Calculated properties

unmodified AlN (10-10) surface, ordered monolayer of the alcohol C8H18O (R-OH → RO* + H*, R = octyl, H* on a surface anion) by BEEF-vdW on rev-vdW-DF2 geometries (remark: not checked against measurements; a small difference, which magnifies errors) => reaction energy per added molecule (on going from 2.59 to 3.24 per nm², negative if favourable) -3.8 eV, reaction energy per added molecule (on going from 3.24 to 4.32 per nm², negative if favourable) -3.1 eV
clean palladium (111) surface, ordered monolayer of the phosphonic acid C6H7O3P (R-PO(OH)2 → RPO3H* + ½ H2, R = phenyl) by BEEF-vdW on rev-vdW-DF2 geometries (remark: not checked against measurements; r2SCAN+rVV10's magnetism here may be an artefact; a small difference, which magnifies errors; at one density or more, without spin, though the layer may be magnetic) => reaction energy per added molecule (on going from 3.81 to 4.36 per nm², negative if favourable) 1.2 eV, reaction energy per added molecule (on going from 4.36 to 5.09 per nm², negative if favourable) 0.9 eV
bare Ag(111), ordered monolayer of the thiol C6HF5S (R-SH → RS* + ½ H2, R = pentafluorophenyl) by optB88-vdW on rev-vdW-DF2 geometries (remark: not checked against measurements; without the metal adatoms that real thiolates bind; a small difference, which magnifies errors) => reaction energy per added molecule (on going from 2.78 to 3.47 per nm², negative if favourable) -1.3 eV, reaction energy per added molecule (on going from 3.47 to 3.97 per nm², negative if favourable) -0.6 eV
clean nickel (111) surface, ordered monolayer of the phosphonic acid C11H26NO3P (R-PO(OH)2 → RPO3H* + ½ H2, R = 11-aminoundecyl) by BEEF-vdW on rev-vdW-DF2 geometries (remark: not checked against measurements; a small difference, which magnifies errors) => reaction energy per added molecule (on going from 3.21 to 3.85 per nm², negative if favourable) -1.2 eV, reaction energy per added molecule (on going from 3.85 to 4.81 per nm², negative if favourable) -2.9 eV